DFT results

La4Br5Cl in C2/m, neutral Br vacancy (site 2 of 3), 30-atom cell
functional: LDA
density of states within about 0.4 eV of the Fermi level: 0.522 states/eV per atom

Sr2CeO4 in Pbam, no. 55, substitutional Pb impurity at the Sr site, 1-in-8 replacement
functional: PBEsol
lattice constant a: 6.076 Å
lattice constant b: 10.29 Å
lattice constant c: 3.595 Å
mean distance from the doped site to its 6 nearest neighbours: 2.583 Å
change in volume per atom: 0.482 %

AgCd3PS6 in Cc, no. 9, neutral Ag antisite on the P site, 44-atom supercell, referenced to the pure elements
functional: PBEsol
formation energy: 3.12 eV

BaSrZnAl in R3m, neutral Sr vacancy, 28-atom cell
functional: HSE06
density of states within about 0.4 eV of the Fermi level: 0.805 states/eV per atom

Hf2ZrTiO8 in P-42m, neutral Hf vacancy, 24-atom cell
functional: optB86b-vdW
net spin moment of the cell: 4 μB
largest spin moment on one atom: 0.489 μB

Zr4RuAlC2 in P-6m2, no. 187
functional: r2SCAN
lattice constant a: 3.282 Å
lattice constant c: 14.13 Å
density: 6.514 g/cm³
mean distance to the nearest neighbour: 2.451 Å
shortest distance between two atoms: 2.273 Å

Pd2F5 in P-1, no. 2, neutral F-site vacancy (site 5 of 5), 28-atom supercell
functional: r2SCAN
density of states within about 0.4 eV of the Fermi level: 0.452 states/eV per atom

NaRhS2 in P-3m1, no. 164, (11-20)-oriented surface, 3.6 Å thin film
functional: r2SCAN
theoretical band gap: 0.00 eV

Rb4CdP2 in R-3m, no. 166
functional: DD-RSH-CAM
theoretical widest gap near the Fermi level: 1.751 eV
theoretical gap between filled and empty levels: 1.751 eV

NaBeP in P63/mmc, no. 194, (11-20)-oriented surface, 9.2 Å thin film
functional: r2SCAN
surface energy: 1.03 J/m2

Fe2PtPd in P2/m, no. 10, substitutional Zn impurity at the Pt site, 1-in-8 replacement
functional: HSE06
remark: doubtful: the cells may be in different spin or electronic states, so their differences needn't come from the stated change
density of states within about 0.4 eV of the Fermi level: 0.305 states/eV per atom
spin polarisation near the Fermi level: -39.08 %
net spin moment of the cell: 58.27 μB
largest spin moment on one atom: 3.586 μB

Cs2TlTiCl6 in R-3, no. 148
functional: PBEsol
largest spin moment on one atom: 0.822 μB

FrK2H3 in P-3m1, no. 164
functional: PBEsol
formation energy: -0.17 eV/atom

Ba2Se3S in P1, no. 1, substitutional As impurity at the Se site (site 2 of 3), 1-in-18 replacement
functional: r2SCAN
lattice constant a: 4.911 Å
lattice constant b: 5.441 Å
lattice constant c: 8.579 Å
mean distance from the doped site to its 2 nearest neighbours: 2.351 Å
change in volume per atom: 0.424 %

Sc2In3 in P4/m, no. 83, (100)-oriented surface, 3.5 Å thin film
functional: HSE06
remark: doubtful: it includes the strain energy of another functional's geometry
surface energy: 1.11 J/m2

Pb2Sn3HgTe6 in P-1, no. 2, neutral Te-site vacancy (next to 2 Hg, 1 Pb and 3 Sn), 36-atom supercell
functional: r2SCAN
mean outward shift of the defect site's first shell of neighbours: -0.446 Å
largest shift of a host atom: 3.135 Å

CaF2 in Fm-3m, no. 225, (311)-oriented surface, 9.8 Å thin film
functional: r2SCAN+rVV10
surface energy: 1.21 J/m2
expt.: CaF2 (Fm-3m): surface energy = 0.45 J/m² (298 K)

Co2NiCu in I-4m2, no. 119, (100)-oriented surface, 5.3 Å thin film
functional: r2SCAN
density of states within about 0.2 eV of the Fermi level: 0.843 states/eV per atom
largest spin moment on one atom: 2.000 μB

LaAu2ZnAl2 in C2/m, no. 12, substitutional Ga impurity at the Au site, 1-in-8 replacement
functional: GAM
density of states within about 0.4 eV of the Fermi level: 0.484 states/eV per atom

MgYRh in P-62m, no. 189, (10-10)-oriented surface, 12.5 Å thin film
functional: HSE06
theoretical band gap: 0.00 eV

P2S7 in P-1, no. 2, substitutional Cl impurity at the S site (site 3 of 7), 1-in-28 replacement
functional: r2SCAN+D3(BJ)
net spin moment of the cell: 1 μB
largest spin moment on one atom: 0.354 μB

V2Ga, film, in (110) orientation,, about 11 Å thick, with germanium in place of the outermost gallium
functional: PBEsol
net magnetic moment: 0.18 μB/atom

Na2ZnGe2Se6 in Fmmm, no. 69, substitutional In impurity at the Zn site, 1-in-4 replacement
functional: r2SCAN
lattice constant a: 11.11 Å
lattice constant b: 11.12 Å
lattice constant c: 19.02 Å
mean distance from the doped site to its 4 nearest neighbours: 2.620 Å
change in volume per atom: 0.790 %

Nb3Au in Pm-3n, no. 223, substitutional vanadium impurity at the Nb site, 16.7% V substitution
functional: PBEsol
density of states within about 0.4 eV of the Fermi level: 1.147 states/eV per atom
spin polarisation near the Fermi level: 6.42 %
net spin moment of the cell: 1.531 μB
largest spin moment on one atom: 0.873 μB

D022 HfGa3 in I4/mmm, no. 139, substitutional In impurity at the Ga site (site 2 of 2), 1-in-27 replacement
functional: HSE06
density of states within about 0.4 eV of the Fermi level: 0.223 states/eV per atom

Co2N, film, in (100) orientation,, about 8 Å thick, with iridium in place of the outermost cobalt
functional: r2SCAN
density of states within about 0.2 eV of the Fermi level: 0.806 states/eV per atom

Ti6In2N in P-3m1, no. 164, (10-10)-oriented surface, 15.3 Å thin film
functional: r2SCAN
mean distance to the nearest neighbour: 2.262 Å
distance between the film's outermost nuclei: 13.82 Å
shortest distance between two atoms: 2.012 Å

delafossite AgInO2, substitutional Zr impurity at the Ag site, 1-in-16 replacement
functional: optB88-vdW
theoretical gap between filled and empty levels: 0.000 eV

Sc2MnCo2Al in C2/m, no. 12
functional: PBEsol
density of states within about 0.4 eV of the Fermi level: 1.013 states/eV per atom
spin polarisation near the Fermi level: -18.09 %
largest spin moment on one atom: 2.049 μB
energy of mixing from Sc2Mn3Al and Sc2Co3Al in the R-3m structure: -1.725 meV/atom

VGa2O4 in Imma, no. 74, neutral interstitial O, 28-atom supercell
functional: PBEsol
remark: doubtful: this method may have relaxed the cell to another structure than the given one
density of states within about 0.4 eV of the Fermi level: 0.258 states/eV per atom
largest spin moment on one atom: 1.707 μB

IrRh2Pt in P4/mmm
functional: HSE06
remark: doubtful: it includes the strain energy of another functional's geometry
formation energy: -0.04 eV/atom

Sr3SeTeS in C2/m, no. 12
functional: HSE06
remark: doubtful
mean electron effective mass: 0.38 m_e